Computed values

1. tetragonal CoF2(100)/trigonal CaMg2Bi2(0001) junction: r²SCAN+rVV10 with HSE06 band edges valence offset (film less substrate) -3.63 eV, conduction offset (film less substrate) 0.768 eV
2. 2D heterostructure PtSe2/PtSTe: r²SCAN+rVV10 with HSE06 band edges (remark: this method failed a lab check: barrier for holes) hole barrier from the lower sheet into the upper 0.659 eV
3. orthorhombic FeAl6(001) deposited on cubic InP(110): r²SCAN+rVV10 (remark: this method failed a lab check: work of separation) work of separation 1.44 J/m²
4. cubic Cu(111) deposited on orthorhombic Cu2MgSiSe4(010): r²SCAN+rVV10 shortest distance across 2.40 Å, interface dipole 0.455 eV